DFT results

crystal, symmetry, method, result
Ca4Cr7Al51, P-3m1, r2SCAN, electron occupation of the 3d subshell per chromium atom 5.6; DOS-weighted average of E − EF over occupied Cr 3d states -1.88 eV; electron occupation of the 3p subshell per aluminum atom 2.2; DOS-weighted average of E − EF over occupied Al 3p states -4.01 eV
Sc2VRh5B2, P4/mbm, r2SCAN, electron occupation of the 2p subshell per boron atom 2.5; DOS-weighted average of E − EF over occupied B 2p states -4.71 eV
Sr3RuO6, R-3, r2SCAN, electron occupation of the 4d subshell per ruthenium atom 5.4; DOS-weighted average of E − EF over occupied Ru 4d states -4.73 eV; electron occupation of the 2p subshell per oxygen atom 5.0; DOS-weighted average of E − EF over occupied O 2p states -2.35 eV
Ni2PdPt6, C2/m, r2SCAN, electron occupation of the 3d subshell per nickel atom 8.6; DOS-weighted average of E − EF over occupied Ni 3d states -2.65 eV; electron occupation of the 4d subshell per palladium atom 9.3; DOS-weighted average of E − EF over occupied Pd 4d states -3.00 eV; electron occupation of the 5d subshell per platinum atom 9.0; DOS-weighted average of E − EF over occupied Pt 5d states -3.51 eV